Computed values

## wurtzite GaN (P63mc), Ti on Ga's site, charge 0, spin 1/2, about Cs symmetry
HSE results
net unpaired spin on all gallium atoms combined: 0.05 electrons
net unpaired spin on all nitrogen atoms combined: 0.06 electrons
net unpaired spin on all titanium atoms combined: 0.88 electrons

## ligand redistribution SiBr4(g) + SiH3N(CH3)2(g) → SiBr3N(CH3)2(g) + SiH3Br(g)
transition-state theory with Eckart tunneling on PW6B95-D3(BJ)//ωB97X-D3(BJ) results
remark: not checked against measurements; part of the path wasn't followed, so the barrier may be higher
decadic logarithm of the reaction rate constant in cm³ per molecule per second at 100 °C in the high-pressure limit: -25.9
decadic logarithm of the reaction rate constant in cm³ per molecule per second at 200 °C in the high-pressure limit: -23.8
decadic logarithm of the reaction rate constant in cm³ per molecule per second at 300 °C in the high-pressure limit: -22.4
decadic logarithm of the reaction rate constant in cm³ per molecule per second at 400 °C in the high-pressure limit: -21.4